Simulation summary

InGaZnO4 (amorphous, low density, 4.75 g/cm³), O atom (bonded to 1 Ga and 2 Zn at 1.85 to 2.01 Å), quenched sample no. 8, free of defects by LAK on r²SCAN geometries (remark: such values missed their lab check; a learned potential made the glass) → oxygen-17 quadrupolar coupling C_Q 4.83 MHz